HSE06+D3 gives C14H4S12 (#4) (-2.4% [100] uniaxial strain, lateral dimensions fixed) (remark: doubtful: the k-points may have missed a band edge, or a crossing of bands) a calculated Eg of 2.16 eV.